Calculated properties

- AlAu2La6 (Immm, No. 71): r²SCAN plasma frequency 1.88 eV, root mean square (RMS) electron velocity on the Fermi surface 1.96 ×10⁵ m/s, product of resistivity and mean free path 29.6 ×10⁻¹⁶ Ω m², smallest principal plasma frequency 1.78 eV, largest principal value of ωp 1.99 eV, product of bulk resistivity and mean free path (ρ0λ) along the optimal axis 26.7 ×10⁻¹⁶ Ω m²
- ZnIn3 (P4/mmm): r²SCAN plasma frequency 9.74 eV, root mean square (RMS) electron velocity on the Fermi surface 14.9 ×10⁵ m/s, product of resistivity and mean free path 7.99 ×10⁻¹⁶ Ω m², smallest principal plasma frequency 9.15 eV, largest principal value of ωp 10.03 eV, product of bulk resistivity and mean free path (ρ0λ) along the optimal axis 7.67 ×10⁻¹⁶ Ω m²